DFT results

Compound	Space group	Method	Result
Mn2SnS6	C2/m	r²SCAN+rVV10	shear modulus 23.6 GPa; Young's modulus E 58.6 GPa; Poisson ratio (ν) 0.24; mass per unit volume 3.89 g/cm^3; bulk modulus under hydrostatic loading 26.8 GPa; universal elastic anisotropy index 6.5
Pt2PTe2	P63/mmc	r²SCAN+rVV10	imaginary part of the interband dielectric function at 3 eV 11; imaginary part of the interband dielectric function at 5 eV 6.2
TiCoBi	F$\bar{4}$3m, No. 216	r2SCAN	bandgap pressure coefficient α$_P$ 7.5 meV/GPa; theoretical volume deformation potential of the band gap a$_V$ -1.01 eV; theoretical direct band gap deformation potential ∂E$_g$,dir/∂ln V -2.21 eV; bulk modulus under hydrostatic loading 136 GPa
C$_{28}$H$_{24}$N$_2$O$_2$S	C2, No. 5	r²SCAN+rVV10	N 2p orbital occupancy per atom 3.5; normalized first moment of the occupied N 2p projected density of states about the VBM -5.57 eV; S 3p orbital occupancy per atom 4.0; normalized first moment of the occupied S 3p projected density of states about the VBM -2.21 eV
NbSiAs	P4/nmm, No. 129	r2SCAN	barycentre of the filled part of the As 4p band referenced to the Fermi energy -3.72 eV
NaAcTe$_2$O$_8$	I$\bar{4}$, No. 82	r2SCAN	theoretical bandgap energy 3.10 eV
CaScIn$_2$	P4/mmm, No. 123	r2SCAN	volume-normalised absorption cross-section of a small spherical particle in water over 400–700 nm 17 μm²/μm³; volume-normalised absorption cross-section of a small spherical particle in water over 700–1350 nm 7.3 μm²/μm³
CaHfO$_3$	Imma, No. 74	r2SCAN	shear modulus 99.0 GPa; Young's modulus E 250 GPa; Poisson ratio (ν) 0.26; mass per unit volume 6.88 g/cm^3; bulk modulus under hydrostatic loading 173 GPa; universal elastic anisotropy index 0.10
KNaBeH$_4$	P6$_3$, No. 173	r2SCAN	K 3p orbital occupancy per atom 6.0; normalized first moment of the occupied K 3p projected density of states about the VBM -12.08 eV; H 1s orbital occupancy per atom 1.2; normalized first moment of the occupied H 1s projected density of states about the VBM -1.15 eV
GeSb$_4$S$_7$	P2$_1$/m, No. 11	r²SCAN+rVV10	elastic stiffness constant C$_{46}$ -2.7 GPa
RbTlOsF6	P312	r2SCAN	net magnetization 0.00 μB per atom
SrPtCd	Pnma, No. 62	r2SCAN	DOS at E$_F$ with SOC 0.35 per eV per atom
C$_6$H$_6$ClN$_3$O$_2$	Pc, No. 7	r²SCAN+rVV10	density-of-states mass of conduction electrons 8.9 mₑ; effective density of states in the conduction band at 300 K 6.7e+20 cm⁻³; energy of the next conduction band above the lowest one 0.06 eV; hole effective mass m$_h$* 3.4 mₑ; density of states effective mass of holes 3.5 mₑ; effective density of states at the valence band edge at 300 K 1.7e+20 cm⁻³
Cs$_4$BiSbCl$_{12}$	I4$_1$/amd, No. 141	r²SCAN+rVV10	Cs 5p orbital occupancy per atom 6.0; normalized first moment of the occupied Cs 5p projected density of states about the VBM -7.00 eV; Bi 6s orbital occupancy per atom 2.0; normalized first moment of the occupied Bi 6s projected density of states about the VBM -8.90 eV; Bi 6p orbital occupancy per atom 1.9; Sb 5s orbital occupancy per atom 0.9
Fr$_2$RbAmCl$_6$	Fm$\bar{3}$m, No. 225	HSE06	theoretical lowest direct bandgap 3.20 eV
Rb$_2$AgBi	Cmcm, No. 63	r²SCAN+rVV10	conduction-band effective mass along b 0.18 mₑ; conduction-band effective mass along c 0.21 mₑ; electron effective mass along a 0.25 mₑ
Y$_5$RhAu$_4$	P4/mmm, No. 123	r2SCAN	DOS at E$_F$ with SOC 0.51 per eV per atom
VMnRuAl	F$\bar{4}$3m, No. 216	r2SCAN	elastic stiffness constant C$_{11}$ 270 GPa; elastic stiffness constant C$_{12}$ 106 GPa; elastic stiffness constant C$_{44}$ 127 GPa
Y$_3$Ir$_4$Sn$_4$	Immm, No. 71	r2SCAN	imaginary part of the interband dielectric function at 0.5 eV 60; imaginary part of the interband dielectric function at 0.75 eV 41; imaginary part of the interband dielectric function at 1 eV 31; imaginary part of the interband dielectric function at 1.25 eV 23; imaginary part of the interband dielectric function at 1.5 eV 15; imaginary part of the interband dielectric function at 2 eV 13
LiBiTi$_2$O$_6$	R3, No. 146	r2SCAN	shortest Ti–O distance 1.85 Å; shortest Li–O distance 2.13 Å; shortest Bi–O distance 2.32 Å
Fe$_5$Al	C2/m, No. 12	r2SCAN	aluminum site moment -0.14 μ_B
Ba$_3$Mg$_4$Zn$_4$	Immm, No. 71	r2SCAN	worst-axis ρ$_{0λ}$ 24.4 ×10⁻¹⁶ Ω m²
Na$_2$CdZrS$_4$	P2/m, No. 10	r2SCAN	shortest Zr–S distance 2.58 Å; shortest Cd–S distance 2.66 Å; shortest Na–S distance 2.79 Å
Fe2TiO5	P1	r²SCAN+U	depth of the other spin channel's band edge below the valence band maximum 0.06 eV; fully spin-polarised energy range at the bottom of the conduction band 0.26 eV
Zr$_3$BBi	Cmcm, No. 63	r2SCAN	zirconium 4d density of states at the Fermi energy per eV per zirconium atom 0.69; boron 2p density of states at the Fermi energy per eV per boron atom 0.14; bismuth 6s density of states at the Fermi energy per eV per bismuth atom 0.005; bismuth 6p density of states at the Fermi energy per eV per bismuth atom 0.11
YbPdPb	P$\bar{6}$2m, No. 189	r2SCAN	unscreened plasma energy of the conduction electrons 2.75 eV; unscreened plasma energy (minimum over polarisation directions) 2.47 eV; first (lowest) plasmon energy 12.97 eV; localized surface plasmon resonance quality factor −ε$_1$/ε$_2$ at 633 nm 0.22; solar absorptivity of the opaque material 43 %; T$_{vis}$ of a 10 nm film 25 %
La$_2$MgIr$_3$Sb$_4$	P$\bar{4}$m2, No. 115	r2SCAN	La-site V$_{zz}$ 3.09 ×10²¹ V/m²; quadrupole asymmetry parameter for lanthanum 0.66; La quadrupolar coupling constant C$_Q$ (absolute value) 15.4 MHz; highest pure quadrupole resonance frequency of lanthanum 3.14 MHz; Mg-site V$_{zz}$ -0.51 ×10²¹ V/m²; quadrupole asymmetry parameter for magnesium 0.00
SrCaCrNbO$_6$	Pc, No. 7	r²SCAN+U	bandgap pressure coefficient α$_P$ -4.5 meV/GPa; theoretical volume deformation potential of the band gap a$_V$ 0.80 eV; theoretical direct band gap deformation potential ∂E$_g$,dir/∂ln V 0.77 eV; log-log slope of magnetic moment versus volume 0.21; bulk modulus under hydrostatic loading 179 GPa
TlInCl$_4$	I4$_1$/amd, No. 141	r²SCAN+rVV10	Cl 3p orbital occupancy per atom 5.4; normalized first moment of the occupied Cl 3p projected density of states about the VBM -1.53 eV
Ca$_4$Ag$_3$Au	P4/mmm, No. 123	r2SCAN	elastic stiffness constant C$_{11}$ 61.2 GPa; elastic stiffness constant C$_{12}$ 35.3 GPa; elastic stiffness constant C$_{13}$ 34.4 GPa; elastic stiffness constant C$_{33}$ 61.1 GPa; elastic stiffness constant C$_{44}$ 19.2 GPa; elastic stiffness constant C$_{66}$ 18.9 GPa
NiC$_2$O$_4$	P2$_1$/c, No. 14	r²SCAN+U	⟨q$_{Bader}$⟩(Ni) 1.41 e; ⟨q$_{Bader}$⟩(C) 1.78 e; ⟨q$_{Bader}$⟩(O) -1.24 e
C$_{16}$H$_{26}$N$_2$S$_2$	P$\bar{1}$, No. 2	r²SCAN+rVV10	effective mass of electrons 4.40 mₑ